Calculated properties

formula; symmetry; case; theory; remark; result
Cu3 La2 O6 Y1; C2/m, No. 12; (110) surface plane, 10.8 Å film; HSE06; -; CBM depth below vacuum 1.30 eV
Ca3PdIn3Sn2; P-62m; (10-10) surface, 13.1 Å film; rev-vdW-DF2; doubtful: it includes the strain energy of another functional's geometry; surface energy 0.77 J/m²
rhombohedral Bi2Te3; R-3m; Se substituting for Bi, 12.5% Se; r²SCAN+rVV10; -; "lattice parameter a 4.378 angstrom; c 31.14 angstrom; average of the 6 shortest interatomic distances from the doping site 3.254 angstrom; change in average atomic volume -1.462 %"
Hf1 N1 Zr2; R-3m, No. 166; -; HSE06; -; density of states within about 0.4 eV of the Fermi energy 0.687 states/eV per atom
Pd1 Te2; P-3m1, No. 164; point defect Pt_{Pd}, 1 in 9; r²SCAN+rVV10+SOC; -; density of states within about 0.4 eV of the Fermi energy 0.446 states/eV per atom
Ag6 Cs1 Rb1 S2 Te2; Cm, No. 8; -; HSE06; -; Debye characteristic temperature from elastic data 102.0 K
Fe4 Ga1 Ti5; P4/mmm, No. 123; -; r2SCAN; -; atomic volume 13.2 Å³/atom
NbV5W4; P4/mmm; (110) surface, 6.5 Å film; HSE06; doubtful: it includes the strain energy of another functional's geometry; surface energy 3.17 J/m²
Ga5 In3 S4 Se4; Pm, No. 6; nanosheet, 2 layers; N12; -; theoretical band gap E_g 1.48 eV
Mo1 Se2 Te6 W3; P-6m2, No. 187; neutral point defect Te_{Se}, 36-atom cell, from the pure elements; r2SCAN; doubtful: it includes the strain energy of another functional's geometry; defect formation energy 0.67 eV
BeZn2Te3; Imm2; (100) surface, 4.2 Å film; HSE12; -; ionization potential (IP) 6.15 eV
Mo1 S2 Se2 V1; Pm, No. 6; -; rVV10; -; "density of states within about 0.4 eV of the Fermi energy 0.236 states/eV per atom; degree of spin polarisation around E_F -25.54 %; largest single-site spin moment (m_max) 0.851 μB"
Mo1 Ni1 Ti2; P4/mmm, No. 123; -; r2SCAN; -; E_form -0.26 eV/atom
Se3 V2; P-1, No. 2; -; PBEsol; not the ground state; E_form -0.78 eV/atom
Pt1 Ru6; R-3m, No. 166; (10-11) surface plane, 9.3 Å film; SCAN+rVV10; -; theoretical band gap E_g 0.00 eV
Ag1 Al2 Zr2; P4/mbm, No. 127; -; vdW-DF3-opt2; -; density of states within about 0.2 eV of the Fermi energy 0.464 states/eV per atom
CaSiN2; I-42d; (110) surface, 7.4 Å film; r²SCAN+D3(BJ)-ATM; -; surface energy 1.78 J/m²
In3Se4; R-3m; Sr substituting for In (3-fold site), 1 in 12; PBEsol+D3(BJ); doubtful; density of states within about 0.4 eV of the Fermi energy 0.188 states/eV per atom
Cu1 Mo6 Pt1; Pm-3, No. 200; -; PBEsol; -; atomic volume 14.8 Å³/atom
B1 Mg1 Rh3; Amm2, No. 38; neutral point defect Mg_{Rh} (14-fold site), 30-atom cell, from the pure elements; WC; doubtful: it includes the strain energy of another functional's geometry; defect formation energy 0.75 eV
Al5 Co2; P63/mmc, No. 194; point defect W_{Co} (12-fold site), 1 in 8; r2SCAN; -; "lattice parameter a 7.640 angstrom; c 7.673 angstrom; average of the 12 shortest interatomic distances from the doping site 2.664 angstrom; change in average atomic volume 2.920 %"
Ge4 Zr5; P63/mcm, No. 193; point defect Mo_{Zr} (8-fold site), 1 in 20; HISS; -; density of states within about 0.4 eV of the Fermi energy 0.305 states/eV per atom
Ag1 Al2 Au2 La1; P-3m1, No. 164; neutral point defect Vac_{Ag}, 24-atom cell; r2SCAN; -; "average outward displacement of the defect's nearest neighbors -0.039 angstrom; largest displacement magnitude among host-lattice atoms 0.101 angstrom"
Pt3 Ti1; -; (100) slab, about 8 Å thick, with Pd for the outermost Pt; r2SCAN; -; WF 4.46 eV